Computed values

1. a-SiO2 (4.1 OH nm⁻²) with adsorbed Mo(CO)5 formed from Mo(CO)6 by release of CO, reaction Mo(CO)5* + H2 → Mo(CO)4(H2)* + CO, lateral cell area 1.45 nm², under 10 Pa of gas: transition-state theory on rev-vdW-DF2//r2SCAN+rVV10 (remark: not checked against measurements; a higher saddle may lie on the way; an unconfirmed saddle; from a constrained structure, not a true saddle; one patch of a glass that a learned potential made; the slab has a lower form) decadic logarithm of the rate coefficient in s⁻¹ for reaction out of the adsorbed state at 250 °C -1.7